DFT results

With HSE06, we obtain for Se at the O position (Se_O) in rhombohedral YOF a distance from the Se atom to its nearest neighbour, Y (charge 0) of 2.57 Å, a displacement of the Se atom from the lattice site (charge 0) of 0.45 Å, a distance from the Se atom to its nearest neighbour, Y (charge -1) of 2.58 Å, a displacement of the Se atom from the lattice site (charge -1) of 0.48 Å, a distance from the Se atom to its nearest neighbour, Y (charge -2) of 2.59 Å and a displacement of the Se atom from the lattice site (charge -2) of 0.49 Å.